Calculated properties

Crystal; Space group; Case; Theory; Surface energy [J/m2]
orthorhombic ZrNbSi(001) surface; #62; -; r2SCAN; 2.37
hexagonal Nb2MnFe3(20-23) surface; #194; -; r2SCAN; 2.74
rhombohedral Ba3Ir2O9(10-14) surface; #167; -; r2SCAN; 0.67
Mn5Si3-type Cr5Si3(10-10) surface; -; -; r2SCAN; 2.38
cubic MgPdTe(100) surface; #216; alternative termination; r2SCAN+rVV10; 0.93
cubic Sc6Ni8Ru8Si7(311) surface; #225; NSP calculation; r2SCAN; 2.27
Bi2Fe3O7; P21; (001) surface; r2SCAN+rVV10; 1.02
orthorhombic Ti3ZnN(011) surface; #63; -; r2SCAN; 2.11
BaSrAg2Bi2; Pnnm; (111) surface; r2SCAN+rVV10; 0.68
orthorhombic Mn22GaB6(121) surface; #44; -; r2SCAN; 2.01
monoclinic Co7Ge3(510) surface; #12; -; r2SCAN; 1.40
MgTiTa2N4; Pmma; (101) surface; r2SCAN; 2.43